First-principles data

NiSi<sub>2</sub> (Fm-3m), Si-site Nb (NbSi) by DFT (r2SCAN) -> Bader charge of Nb 1.16 e, magnetic moment of Nb 0 μB, relaxation volume 7.5 Å³, shortest Nb-Ni distance 2.46 Å, shortest Nb-Si distance 2.70 Å
bare monoclinic HfO2(-111), Nb atom (in Cl4Nb; bonded to 4 Cl, and to 2 O of the surface) of reacted NbCl5 (split into Cl4Nb (on Hf and O) and Cl (on Hf)), coverage 0.76 per nm² by r2SCAN on r2SCAN+rVV10 geometries (remark: other products may be lower; less sure, as electrons probably drifted into a level that the hole pulls down) -> Bader charge of Nb (with the core hole, counting its charge) 2.28 e, adsorbate's gain of Bader electrons with the core hole (which overstates the charge transfer) 0.55
TiB<sub>2</sub> (P6/mmm), Nb diffusion via vacancies, occupying the Ti lattice site, associated with a missing Ti atom by DFT (r2SCAN) -> Bader charge of Nb (in the lowest state) 1.47 e, magnetic moment of Nb (in the lowest state) 0 μB, relaxation volume (in the lowest state) 0.2 Å³, shortest Nb-B distance (in the lowest state) 2.38 Å, shortest Nb-Ti distance (in the lowest state) 3.01 Å
an extra Nb atom in amorphous TiN, relaxed from the largest voids, mean over sites by DFT (r2SCAN) (remark: a learned potential made the glass) -> Bader charge of Nb (at rest) 1.18 e
NiAl (Pm-3m), Ni-site Nb (NbNi) by DFT (r2SCAN) -> Bader charge of Nb -1.17 e, magnetic moment of Nb 0.78 μB, relaxation volume 12.4 Å³, shortest Nb-Al distance 2.60 Å, shortest Nb-Ni distance 2.88 Å
RhAl (Pm-3m), Nb migration by the vacancy mechanism, on Rh's site, paired with a vacancy of Rh by DFT (r2SCAN) -> Bader charge of Nb (in the lowest state) -0.32 e, magnetic moment of Nb (in the lowest state) 1.23 μB, relaxation volume (in the lowest state) 3.3 Å³, shortest Nb-Al distance (in the lowest state) 2.65 Å, shortest Nb-Rh distance (in the lowest state) 2.98 Å